Simulation summary

Crystal, Theory, Remark, Result
Fm-3m Cu(100) on Pna21 ZnSiN2(010), r2SCAN+rVV10, -, shortest nearest-neighbour distance across the interface 2.01 Å; interface dipole Δ -0.198 eV
InP (110) with an AuZn (100) overlayer, r2SCAN+rVV10, -, shortest nearest-neighbour distance across the interface 2.27 Å; interface dipole Δ -0.420 eV
SrHfO3 (010) with a WC (10-10) overlayer, r2SCAN+rVV10, this method failed a lab check: work of separation, work of separation 1.48 J m-2
Cu2CdGeSe4 (001) with a LaCd (110) overlayer, r2SCAN+rVV10, this method failed a lab check: work of separation, work of separation 1.97 J m-2